First-principles data

Within DFT-HSE06, Si substituting for N (site 3 of 4) in Sr2NbN3 (C2/c) (1 in 12) is found to have a length of lattice vector a of 6.116 angstrom, a lattice constant b of 11.39 angstrom, a length of lattice vector c of 12.83 angstrom, an average distance from the impurity site to its closest neighbour of 2.468 angstrom and a ΔV/V (per-atom volumes) of 5.294 %.

In the lab, YSb (Fm-3m) shows a = 6.165 Å (NaCl type) and a density of 5.97 g/cm³ (298 K). rock-salt YSb (Fm-3m) was studied in DFT-r2SCAN, where its length of lattice vector a equals 6.212 angstrom, its ρ equals 5.837 g/cm3, its mean nearest-neighbour distance equals 3.106 angstrom and its minimum atomic pair distance r_min equals 3.106 angstrom.

The point defect Sb_Te in tetragonal Hg2SeTe (I-42d) (1 of 8 replaced) was studied in DFT-r2SCAN, where its length of lattice vector a equals 6.345 angstrom, its length of lattice vector c equals 12.88 angstrom, its mean dopant-site bond length (CN = 4) equals 2.727 angstrom and its ΔV/V (per-atom volumes) equals -0.358 %.

Within DFT-r2SCAN, the point defect Nb_Mo in a sheet of ZnMoF6 (1 of 4 replaced) is found to have a length of lattice vector a of 6.334 angstrom, a lattice constant b of 7.936 angstrom, a thickness between the outermost atoms of 2.556 angstrom, a mean dopant-site bond length (CN = 6) of 1.906 angstrom and an areal strain based on area per atom of 0.145 %.

Within DFT-r2SCAN, tetragonal MgSc2Al9 (P4/mmm) is found to have a length of lattice vector a of 4.086 angstrom and a length of lattice vector c of 12.32 angstrom.

Within DFT-r2SCAN, the point defect Na_Ca in tetragonal CaPtAl (P4/nmm) (1 of 8 replaced) is found to have a length of lattice vector a of 4.229 angstrom, a length of lattice vector c of 7.009 angstrom, a mean dopant-site bond length (CN = 9) of 3.212 angstrom and a ΔV/V (per-atom volumes) of -0.594 %.

cubic HfAuCu4 (F-43m) was studied in DFT-r2SCAN, where its length of lattice vector a equals 6.889 angstrom.

The point defect Ir_Co (site 1 of 3) in rhombohedral Rh2Co5 (R-3m) (5% Ir doping) was studied in DFT-PBEsol, where its length of lattice vector a equals 2.563 angstrom, its length of lattice vector c equals 43.11 angstrom, its mean dopant-site bond length (CN = 12) equals 2.565 angstrom and its ΔV/V (per-atom volumes) equals 0.871 %.

tetragonal Mg3La4Ge (P4/mmm) was studied in DFT-r2SCAN, where its length of lattice vector a equals 3.996 angstrom and its length of lattice vector c equals 15.12 angstrom.

stannite Ag2CdGeSe4 (I-42m) was studied in DFT-HSE06, where its length of lattice vector a equals 5.901 angstrom, its length of lattice vector c equals 12.26 angstrom, its ρ equals 5.575 g/cm3, its mean nearest-neighbour distance equals 2.488 angstrom and its minimum atomic pair distance r_min equals 2.381 angstrom.

triclinic Rb4In2S5 (P-1) was studied in DFT-HSE06, where its length of lattice vector a equals 7.718 angstrom, its lattice constant b equals 9.448 angstrom and its length of lattice vector c equals 10.94 angstrom.

The point defect Sb_Se (4-fold site) in monoclinic Rb2ThAg2Se4 (C2/m) (8.33% Sb doping) was studied in DFT-r2SCAN, where its length of lattice vector a equals 15.92 angstrom, its lattice constant b equals 4.316 angstrom, its length of lattice vector c equals 8.294 angstrom, its mean dopant-site bond length (CN = 4) equals 2.893 angstrom and its ΔV/V (per-atom volumes) equals 1.714 %.

Within DFT-r2SCAN, the point defect In_Si in tetragonal ZrNi2Si2 (I4/mmm) (1 of 10 replaced) is found to have a length of lattice vector a of 3.795 angstrom, a length of lattice vector c of 9.732 angstrom, a mean dopant-site bond length (CN = 5) of 2.472 angstrom and a ΔV/V (per-atom volumes) of 3.339 %.

The point defect Ru_Co (next to 6 Co, 2 Ir and 4 W) in orthorhombic WIrCo2 (Ama2) (1 of 16 replaced) was studied in DFT-PBEsol, where its length of lattice vector a equals 4.193 angstrom, its lattice constant b equals 9.124 angstrom, its length of lattice vector c equals 5.218 angstrom, its mean dopant-site bond length (CN = 12) equals 2.619 angstrom and its ΔV/V (per-atom volumes) equals 0.804 %.

Within DFT-r2SCAN, the point defect Si_P in monoclinic In5P2As3 (C2) (1 of 6 replaced) is found to have a length of lattice vector a of 13.54 angstrom, a lattice constant b of 6.001 angstrom, a length of lattice vector c of 9.576 angstrom, a mean dopant-site bond length (CN = 4) of 2.568 angstrom and a ΔV/V (per-atom volumes) of 0.514 %.

Within DFT-r2SCAN, the point defect K_Ba in rhombohedral BaOsF6 (R-3m) (1 of 4 replaced) is found to have a length of lattice vector a of 7.533 angstrom, a length of lattice vector c of 7.252 angstrom, a mean dopant-site bond length (CN = 12) of 2.911 angstrom and a ΔV/V (per-atom volumes) of 0.498 %.

S substituting for Te in wurtzite CdTe (P63mc) (1 in 18) was studied in DFT-HSE06, where its length of lattice vector a equals 4.610 angstrom, its length of lattice vector c equals 7.551 angstrom, its mean dopant-site bond length (CN = 4) equals 2.605 angstrom and its ΔV/V (per-atom volumes) equals -1.763 %.

Within DFT-r2SCAN, trigonal LiBa3Nb2O9 (P-3m1) is found to have a length of lattice vector a of 5.817 angstrom and a length of lattice vector c of 7.183 angstrom.

monoclinic In2Se5 (Cc) was studied in HSE06+D3, where its length of lattice vector a equals 4.110 angstrom, its lattice constant b equals 15.73 angstrom, its length of lattice vector c equals 12.49 angstrom, its ρ equals 5.157 g/cm3, its mean nearest-neighbour distance equals 2.487 angstrom and its angle between the a and c axes of the conventional cell equals 95.21 deg.

The point defect Bi_Si (3-fold site) in trigonal Ba2Si (P31m) (1 of 9 replaced) was studied in DFT-r2SCAN, where its length of lattice vector a equals 8.824 angstrom, its length of lattice vector c equals 5.206 angstrom, its mean dopant-site bond length (CN = 3) equals 3.443 angstrom and its ΔV/V (per-atom volumes) equals 2.115 %.

Within DFT-HSE06, PdTl2Br2Cl4 (I4/mmm) is found to have a length of lattice vector a of 7.166 angstrom, a length of lattice vector c of 10.12 angstrom, a ρ of 5.219 g/cm3, a mean nearest-neighbour distance of 2.627 angstrom and a minimum atomic pair distance r_min of 2.311 angstrom.

Within DFT-r2SCAN, the point defect Ga_Zn in tetragonal Ca2Cu4ZnGe3 (P-4m2) (1 of 4 replaced) is found to have a length of lattice vector a of 4.101 angstrom, a length of lattice vector c of 10.16 angstrom, a mean dopant-site bond length (CN = 4) of 2.443 angstrom and a ΔV/V (per-atom volumes) of 0.111 %.

Within DFT-r2SCAN, the point defect Zn_Sn in trigonal IrSn (P-3m1) (1 of 18 replaced) is found to have a length of lattice vector a of 3.967 angstrom, a length of lattice vector c of 5.644 angstrom, a mean dopant-site bond length (CN = 6) of 2.630 angstrom and a ΔV/V (per-atom volumes) of -0.938 %.

As substituting for Si in Ge11Si (C2) (1 in 4) was studied in DFT-r2SCAN, where its length of lattice vector a equals 5.672 angstrom, its lattice constant b equals 17.04 angstrom, its length of lattice vector c equals 5.677 angstrom, its mean dopant-site bond length (CN = 4) equals 2.510 angstrom and its ΔV/V (per-atom volumes) equals 1.430 %.